Ba₂IrAgN (#123) by r²SCAN -> mean density of states in a window of roughly ±0.4 eV centred on EF 0.376 states/eV per atom
SrNiCu2 (R3m), neutral Cu vacancy (site 2 of 2), 32-atom cell by PBEsol -> mean density of states in a window of roughly ±0.4 eV centred on EF 0.536 states/eV per atom
TaSn₄S₇Se₃ (#156), neutral interstitial sulfur, simulation box of 45 atoms by HSE06+D3(BJ) -> mean density of states in a window of roughly ±0.4 eV centred on EF 0.124 states/eV per atom
Sc₆InAl₅ (#71), neutral scandium vacancy (next to 7 Al, 1 In and 6 Sc), simulation box of 24 atoms by r²SCAN -> mean density of states in a window of roughly ±0.4 eV centred on EF 0.574 states/eV per atom
TiIrO₄ (#31), neutral iridium on the titanium site, simulation box of 48 atoms by EV93 -> mean density of states in a window of roughly ±0.4 eV centred on EF 0.334 states/eV per atom
LaRu₂In₂B (#123) by LDA -> mean density of states in a window of roughly ±0.4 eV centred on EF 0.459 states/eV per atom
MnFe₈Pt₂Pd (#6), neutral iron on the platinum site (next to 11 Fe and 1 Mn), simulation box of 24 atoms by PBEsol (remark: not the ground state) -> mean density of states in a window of roughly ±0.4 eV centred on EF 1.178 states/eV per atom, spin polarization near the Fermi level -21.58 %, total spin magnetic moment of the cell 52.14 μ_B, largest local magnetic moment (spin contribution) 3.124 μ_B
Cu3Au-type TiPt₃, indium substitutional on platinum, In doping level: 16.7% by r2SCAN+D3(BJ) (remark: doubtful: the average over energy may be far from the value at the Fermi level itself, and can even change the other way) -> mean density of states in a window of roughly ±0.4 eV centred on EF 0.924 states/eV per atom